First-principles data

Compound	Space group	Method	Result
BIn2Pd6	Fm-3m	r²SCAN	mass density 10.71 g/cm3; energy relative to competing phases -60 meV per atom; E_coh per atom 4.48 eV atom⁻¹; density of states at the Fermi level 0.38 per eV per atom
FePdF6	C2/c	r²SCAN+U	heat of formation -2.00 eV atom⁻¹
FLi	Fm-3m	PBE0	net magnetic moment μ 0.00 μB/atom
Pr2MgMnO6	R-3	r²SCAN+U	volume per atom 11.5 Å³/atom